{"compound": "c-indium oxide", "system": "nitrogen–vacancy defect pair (N_O–V_In), charge state 0, C1 symmetry", "method": "RPBE at r2SCAN's lattice", "bond length N-O (at the defect) [Å]": 1.247}
{"compound": "ordered Mg0.5Zn0.5O", "space_group": "#26", "system": "substitutional phosphorus on the magnesium site (P_Mg), ordered structure, atoms exchanged with the bulk elements", "method": "rev-vdW-DF2 with HSE06 band edges", "remark": "an unsure finite-size correction; not checked against measurements", "formation energy with Fermi level in mid gap [eV]": 1.08, "most stable charge with Fermi level in mid gap [e]": 3}
{"compound": "sapphire (alumina)", "system": "calcium–silicon defect pair (Ca_Al–Si_Al), charge +2, spin 1, about C1 symmetry, nucleus: Si with 6 O at 1.80 to 1.84 Å, part of the defect, 5.28 Å from the atom with the most spin", "method": "HSE06", "net spin on the atom (in its Voronoi cell) [electrons]": 0.000}
{"compound": "zinc-blende ZnS", "space_group": "F-43m", "system": "vanadium (V, which isn't a vacancy) on Zn's site", "method": "DD-RSH-CAM", "distance from the V atom to its nearest neighbour, S (charge +1) [Å]": 2.31, "displacement of the V atom from the lattice site (charge +1) [Å]": 0.04, "distance from the V atom to its nearest neighbour, S (charge 0) [Å]": 2.39, "displacement of the V atom from the lattice site (charge 0) [Å]": 0.12}
{"compound": "the reaction MoOCl4(g) + 4 Al(CH3)3(g) → Mo(s) + 4 Al(CH3)2Cl(g) + CO(g) + 3 CH4(g)", "method": "rev-vdW-DF2", "remark": "this method missed its lab check, putting depositions too far uphill", "electronic reaction energy [eV]": -3.91, "reaction free energy with each gas at 1 bar (200 °C) [eV]": -5.66, "reaction free energy with each gas at 1 bar (300 °C) [eV]": -6.02, "reaction free energy with each gas at 1 bar (400 °C) [eV]": -6.37}
{"compound": "substitutional Cl at the O site in a-InGaZnO with In:Ga:Zn = 5:1:6", "system": "site: O, original bonds: O–Zn 1.90 Å, O–Zn 1.93 Å, O–In 2.09 Å", "method": "r²SCAN", "remark": "a learned potential made the glass; not checked against measurements; one site in one model; a lower form exists; includes a lasting rearrangement of the glass", "Fermi level, counted upwards from the conduction band minimum, at which the ion takes two electrons and parts into a neutral O vacancy and a distant ion (charge +1) [eV]": 1.08}
{"compound": "INT3 of HF2⁻ attack on the Si-N bond of the Si₃N₄ cluster model Si(NH2)2(OH)-NHSiH3 in aqueous solution", "system": "2 further explicit waters, etchant at 1 mol/L, associative path; at this point: adduct", "method": "B3LYP-D4/C-PCM", "Si-N distance (bond to the leaving group) [Å]": 1.997}
{"compound": "the reaction SiCH3* + H* → CH4* + Si* on W(110)", "method": "r2SCAN+rVV10//rev-vdW-DF2", "remark": "not checked against measurements", "reaction energy (each species adsorbed separately) [eV]": 1.07}
{"compound": "reaction Rh(MeCp)(chd)* → Rh(cyclo[C(CH2)CHCHCHCH])(chd)* + H* on Rh(211) precovered with 7.3 CO per nm²", "system": "1.78 nm² cell, chd: 1,3-cyclohexadiene", "method": "rev-vdW-DF2", "remark": "the barrier may be too high, as the path starts above the reactants' lowest state", "C-H distance in the transition state (breaking bond) [Å]": 1.42, "magnitude of the transition state's imaginary frequency (rigid slab) [cm-1]": 477, "net Bader charge on the adsorbate in the transition state [e]": 0.77, "zero-point correction to the forward barrier [eV]": -0.12}
{"compound": "the reaction AlClI* → AlI* + Cl* on Al-terminated Ni2Al3(10-11)", "method": "r2SCAN+rVV10//rev-vdW-DF2", "remark": "this method puts whole depositions too far uphill", "reaction energy (each species adsorbed separately) [eV]": -0.53}
{"compound": "amorphous InGaZnO4 with a surface OH density of 6.9 nm⁻²", "system": "band of the bend of OH bonded to Ga and In (the highest in wavenumber of 3 such; one mode per cell) at the reacting site before the step O-H* + AlMe3 → O-AlMe2* + CH4, slab model with a cell area of 1.2 nm²", "method": "r2SCAN+rVV10", "remark": "such values missed their lab check in r2SCAN+rVV10; one small patch, and a learned potential made the glass", "harmonic wavenumber [cm-1]": 1052, "harmonic wavenumber with D in place of H [cm-1]": 778}
{"compound": "a free-standing (101) film of 6 cation layers cut from tetragonal (P42/nmc) Hf0.5Zr0.5O2", "system": "indexed on a 3.6 × 3.6 × 5.2 Å cell, Hf and Zr in alternate planes, with 2 H2O taken up on each face, doped with 2 La for Hf and 1 O vacancy per 45 Å² cell, dopants in the outermost cation layer at the face with the higher vacuum level before doping", "method": "r2SCAN on r2SCAN+rVV10 geometries", "remark": "the same calculation in r2SCAN+rVV10 missed its lab check; includes a lasting rearrangement of the host; the doped film is only metastable with the dopants in the middle", "segregation energy from the film's middle (negative if favorable) [eV per La]": -0.536}
{"compound": "a-Ga-Zn-O (cation ratio Ga:Zn = 1:1)", "system": "Ga atom (bonded to 4 O; 3.22 Å from the defect) at an O vacancy (charge 0; the missing O was bonded to 2 Ga and 1 Zn; nearest metals Ga at 1.6 Å, Zn at 1.7 Å, Ga at 2.8 Å, Zn at 3.0 Å and Ga at 3.2 Å)", "method": "r²SCAN", "remark": "not checked against measurements; a learned potential made the glass; with the core hole its sign may differ", "initial-state Ga 1s binding-energy shift (relative to its element's mean in the defect-free film) [eV]": -0.05, "initial-state Ga 1s binding-energy shift (relative to the same atom without the defect) [eV]": -0.04}
{"compound": "the transition state of the gas-phase ligand exchange WCl6 + Al(N(CH3)2)3 → W(N(CH3)2)Cl5 + Al(N(CH3)2)2Cl", "system": "singlet path, step 2 of 2", "method": "ωB97X-D3(BJ)", "Al-Cl distance (bond that the reaction forms) [Å]": 2.21, "Al-Cl Mayer bond order (bond that the reaction forms)": 0.69}
{"compound": "freestanding HfO2 membrane with (100) faces and 6 cation layers, derived from the antipolar orthorhombic Pbca polymorph", "system": "top and bottom surfaces each with 3 H2O added per 26 Å², Miller indices of the 10.0 × 5.2 × 5.0 Å cell", "method": "HSE06 on r2SCAN+rVV10 geometries", "remark": "not checked against measurements; the bare film is only metastable; some molecules are loosely bound and turn easily; sensitive to the arrangement of H", "change in ionisation energy from the bare film (from the bulk band edge, mean of both faces) [eV]": -0.02}
{"compound": "interstitial H in amorphous In-Si-O with an In/Si atomic ratio of 5/1", "system": "N = 155 atoms, sample 2", "method": "HSE06", "remark": "a learned potential made the glass; the activation energy is too high, to judge by measurements on In-Ga-Zn oxides", "long-range migration barrier from the deepest site (charge +1) [eV]": 1.31}